{"compound": "CaAu8Sb3", "space_group": "P1", "method": "r2SCAN", "DOS at the Fermi level (SOC included) [per eV per atom]": 0.37}
{"compound": "FeMn5", "space_group": "No. 12", "method": "r2SCAN", "Mn 3d projected DOS at the Fermi level (states/eV per Mn atom)": 0.47, "Fe 3d projected DOS at the Fermi level (states/eV per Fe atom)": 0.41}
{"compound": "AlPtCa2O6", "space_group": "No. 14", "method": "r2SCAN", "absorption cross section per unit volume of a small sphere in water from 400 to 700 nm [μm²/μm³]": 3.1, "absorption cross section per unit volume of a small sphere in water from 700 to 1350 nm [μm²/μm³]": 7.1}
{"compound": "Na2VO2(PO4)", "space_group": "P21/c", "method": "r2SCAN", "average Bader charge of Na [e]": 0.91, "average Bader charge of V [e]": 2.26, "average Bader charge of P [e]": 3.86, "average Bader charge of O [e]": -1.32}
{"compound": "Ag2Pd9Hf", "space_group": "No. 123", "method": "r2SCAN", "unscreened plasma frequency [eV]": 3.98, "rms band velocity at the Fermi level [×10⁵ m/s]": 3.55, "ρ·λ [×10⁻¹⁶ Ω m²]": 13.9, "minimum plasma frequency [eV]": 3.97, "largest intraband plasma frequency [eV]": 3.99, "ρλ along the most favorable axis [×10⁻¹⁶ Ω m²]": 12.8}
{"compound": "GaAu2Pd6", "space_group": "No. 136", "method": "r2SCAN", "DOS at the Fermi level (SOC included) [per eV per atom]": 0.42}
{"compound": "Pt2CaBa3O9", "space_group": "No. 15", "method": "HSE06", "calculated band-gap energy [eV]": 0.65}
{"compound": "AlKCs2As2", "space_group": "No. 72", "method": "r²SCAN+rVV10", "density-of-states mass of conduction electrons [m_e]": 0.21, "effective density of states in the conduction band at 300 K [cm⁻³]": 2.4e+18, "energy of the next conduction band above the lowest one [eV]": 0.28, "m_h [m_e]": 1.1, "hole density-of-states effective mass [m_e]": 1.8, "VB effective density of states at 300 K [cm⁻³]": 6.1e+19}
{"compound": "Ca2LaN", "space_group": "P4/nmm", "method": "r²SCAN+rVV10", "dip position in the reflection spectrum [nm]": 440, "reflectance at the dip minimum [%]": 16}
{"compound": "TlCsGeOSe2", "space_group": "No. 12", "method": "r²SCAN+rVV10", "effective electron mass at 2° to the a direction [m_e]": 0.42, "effective mass of electrons at an angle of 2° to the normal of the ab plane [m_e]": 0.76, "conduction-band effective mass along b [m_e]": 3.9}
{"compound": "CuPt2Mg8", "space_group": "No. 12", "method": "r2SCAN", "Bader volume averaged over Mg sites [Å3]": 7.4, "Bader volume averaged over Pt sites [Å3]": 49.8, "Bader volume averaged over Cu sites [Å3]": 44.7}
{"compound": "Pd3CaSr2Sb4", "space_group": "No. 115", "system": "recoil-free γ-ray resonance absorption by antimony-121", "method": "r²SCAN+rVV10", "average isomer shift relative to InSb [mm/s]": 0.24}
{"compound": "CuTiGeAs", "space_group": "No. 129", "method": "r2SCAN", "occupation n_4p per Ge atom": 2.8, "occupation n_4s per As atom": 1.6, "normalized first moment of the occupied As 4s projected density of states about E_F [eV]": -12.11, "occupation n_4p per As atom": 4.0, "normalized first moment of the occupied As 4p projected density of states about E_F [eV]": -4.31}
{"compound": "Ba3Ge4As6", "space_group": "P21/m", "method": "r²SCAN+rVV10", "average volume per atom [Å3/atom]": 27.3}
{"compound": "C6H6NBr", "space_group": "No. 11", "method": "r²SCAN+rVV10 shifted to the HSE06 gap", "long-wavelength refractive index": 1.78, "optical dielectric constant": 3.15, "n(589 nm)": 1.82, "zero-frequency electronic birefringence Δn(0)": 0.431, "optical anisotropy Δn (589 nm)": 0.480, "constringence": 26}
{"compound": "Mg2CaSbN", "space_group": "No. 123", "method": "r2SCAN", "incompressibility [GPa]": 76}
{"compound": "Na2AgNiBr6", "space_group": "P1", "method": "r²SCAN+U+rVV10", "formation energy [eV atom⁻¹]": -0.94}
{"compound": "Sn2MnSe3", "space_group": "No. 62", "method": "r²SCAN+rVV10", "b-axis hole effective mass [m_e]": 0.17, "hole effective mass along a [m_e]": 0.18, "c-axis hole effective mass [m_e]": 3.3}
{"compound": "AuCu2RbS2", "space_group": "No. 12", "method": "r²SCAN+SOC", "hole-band spin splitting [meV]": 0.00, "valence-band spin-splitting constant [eV Å]": 0.00, "conduction-band spin splitting [meV]": 0.00, "conduction-band spin-splitting constant α [eV Å]": 0.00}
{"compound": "Sn4Rh2Mg", "space_group": "No. 166", "method": "r2SCAN", "remark": "metallic, and in good metals electrons carry most of the heat", "Pugh's ductility index (B/G)": 2.49, "P-wave velocity V_P [km/s]": 4.03, "transverse sound velocity [km/s]": 2.06, "mean sound speed [km/s]": 2.31, "T_D [K]": 245, "minimum phonon thermal conductivity [W/mK]": 0.58}
{"compound": "monoclinic HoP5O14", "space_group": "No. 15", "method": "r2SCAN", "density-of-states mass of conduction electrons [m_e]": 0.55, "effective density of states in the conduction band at 300 K [cm⁻³]": 1e+19, "energy of the next conduction band above the lowest one [eV]": 0.61, "m_h [m_e]": 7.5, "hole density-of-states effective mass [m_e]": 5.3, "VB effective density of states at 300 K [cm⁻³]": 3.1e+20}
{"compound": "Y2Pd3Au3", "space_group": "R32", "method": "r2SCAN", "Bader volume averaged over Y sites [Å3]": 13.7, "Bader volume averaged over Pd sites [Å3]": 19.6, "Bader volume averaged over Au sites [Å3]": 22.1}
{"compound": "PbTi2C MAX phase", "method": "r2SCAN", "interband imaginary permittivity ε″ at 3 eV": 17, "interband imaginary permittivity ε″ at 5 eV": 13}
{"compound": "H2SeO4", "space_group": "P212121", "method": "r²SCAN+rVV10", "Pugh's ductility index (B/G)": 1.33, "P-wave velocity V_P [km/s]": 3.59, "transverse sound velocity [km/s]": 2.20, "mean sound speed [km/s]": 2.43, "T_D [K]": 327, "minimum phonon thermal conductivity [W/mK]": 0.91}